First-principles data

At the r2SCAN level, a self-supporting film (orientation (101), thickness 2.96 nm) of Pt$_2$Si (diplatinum silicide) (space group No. 139) (atomic layers: 27, termination: Pt on Si (both surfaces), as-cut outer layer spacing: 0.82 Å, temperature: 300 K, current direction: [010], projection: atomic spheres) shows a relative contribution of atomic layer 1 from the top (platinum) to the ballistic conductance of 5.9 %, a relative contribution of atomic layer 2 from the top (silicon) to the ballistic conductance of 1.2 %, a relative contribution of atomic layer 3 from the top (platinum) to the ballistic conductance of 5.3 %, a relative contribution of atomic layer 4 from the top (platinum) to the ballistic conductance of 5.0 %, a relative contribution of atomic layer 5 from the top (silicon) to the ballistic conductance of 0.9 % and a relative contribution of atomic layer 6 from the top (platinum) to the ballistic conductance of 5.1 %.
According to r2SCAN with a full core hole, an O atom (neighbours Ga at 1.89 Å (which has 4 O), Ga at 1.94 Å (4 O), Ga at 2.00 Å (6 O), Zn at 2.26 Å (5 O)) in amorphous oxide with a metal composition of In:Ga:Zn = 1:4:1 (pristine structure from quench run 8, 1 eV line broadening, absolute energy scale set by the measured peak of ZnO) (remark: such values missed their lab check; a learned potential made the glass) has a X-ray absorption onset E$_{onset}$ at the O K edge (0.25 Mb criterion) of 532.88 eV, a centroid energy of the O K-edge absorption spectrum between 528 and 548 eV of 538.84 eV, an oxygen K-edge absorption peak energy (1st of 2 peaks) of 534.5 eV and a photon energy of O K-edge absorption peak 2 of 2 of 539.6 eV.
At the ωB97M-V//r2SCAN+rVV10 level, BCl$_3$/α-Al$_2$O$_3$(1-102) (clean surface) (not dissociated, surface concentration 0.82E14 cm-2) (remark: not checked against measurements) shows an adsorption energy, negative when adsorption is favourable of -2.86 eV.
According to HSE06, an O vacancy near the interface of amorphous SiO2 on β-Ga2O3(010) (4.3 Å into the amorphous SiO2 from interface 1, at a site bonded to 2 Si) (remark: one site in one model; a metastable level; this method missed its lab check) has a (+1/0) CTL referenced to the VBM of β-Ga$_2$O$_3$ of 1.27 eV, a transition level below conduction band of β-Ga2O3 (+1/0) of 2.92 eV, an E$_t$ − E$_v$ (+1/0), a-SiO$_2$ of 1.63 eV and a trap depth below the conduction band of amorphous SiO$_2$, +1/0 transition of 5.85 eV.